Computed values

compound  symmetry  system  functional  remark  result
Cd3Hg2Se2Te3  Cm  (010) surface, 9.0 Å film  r2SCAN+SOC  doubtful: it includes the strain energy of another functional's geometry  E_surf 0.2 J/m^2
tetragonal La2Pd4Ge3Si  P-4m2  neutral point defect V_Pd (site 1 of 3), 30-atom host supercell  hybrid DFT (HSE06)  -  mean density of states in a window of roughly ±0.4 eV centred on E_F 0.433 states/eV per atom
monoclinic HfZr2S2Te2Se2  Cm  -  MACE-MPA-0 (machine-learned potential)  doubtful: it includes the strain energy of another functional's geometry  formation enthalpy -1.2 eV per atom
hexagonal W2Ir3Co3  P-6m2  point defect Rh_Ir, 11.1% Rh doping  DFT (PBEsol)  -  a 5.343 Å; c-axis length 4.180 Å; doped-site bond distance d_avg, averaged over the 12 nearest neighbours 2.636 Å; atomic volume change ΔΩ/Ω_0 -0.243 %
tetragonal TmFe2Si2  I4/mmm  -  DFT (PBEsol)  -  a 3.869 Å; c-axis length 9.593 Å; density 7.788 g/cm3; ⟨d_NN⟩ 2.402 Å; min. internuclear distance 2.250 Å
tetragonal Li2BaNb2O7  I4/mmm  neutral point defect Nb_i, 24-atom cell, chemical potentials of the pure elements  DFT (PBEsol)  doubtful: a label or description may not fit the structure that was computed  formation energy E_f 0.2 eV
tetragonal AuAg2In(100) slab  I4/mmm  6.1 Å slab  TM  doubtful: it includes the strain energy of another functional's geometry  E_surf 1.2 J/m^2
A15 Mo3Si  Pm-3n  point defect Pd_Si, 1 out of 8  rMS-RPBEl  doubtful: it includes the strain energy of another functional's geometry  substitutional energy 1.2 eV
trigonal SrMgAg2Zn2(11-20) slab  P-3m1  6.8 Å slab  DFT (PBEsol)  -  E_surf 0.9 J/m^2
orthorhombic As2Se5  Fdd2  point defect P_Se (next to 1 As and 1 Se), 1 out of 20  hybrid DFT (HSE06)  doubtful: it includes the strain energy of another functional's geometry  substitutional energy 1.3 eV
triclinic LaY5SbAs5  P1  -  DFT (r2SCAN)  -  density 5.661 g/cm3; ⟨d_NN⟩ 2.921 Å; a 7.291 Å; b-axis length 7.293 Å; c-axis length 7.295 Å; mean interatomic distance between antimony and its 6 nearest neighbouring atoms 3.061 Å
tetragonal SrMg4(001) slab  I4/m  10.6 Å slab  HISS  -  mean density of states in a window of roughly ±0.2 eV centred on E_F 0.553 states/eV per atom
orthorhombic Pd13Cu3  Amm2  neutral point defect V_Cu (next to 1 Cu and 11 Pd), Pd-rich limit, 32-atom supercell  SOGGA  doubtful: it includes the strain energy of another functional's geometry  formation energy E_f 1.8 eV
monoclinic KTcCl3  Cc  point defect S_Cl (site 1 of 6), 1 out of 24  DFT (r2SCAN)  -  substitutional energy 0.9 eV
cubic ScNiSn  F-43m  -  DFT (r2SCAN)  -  mean density of states in a window of roughly ±0.4 eV centred on E_F 0.894 states/eV per atom
monoclinic Pd5Au(010) slab  C2/m  8.3 Å slab  DFT (PBEsol)  -  WF 4.8 eV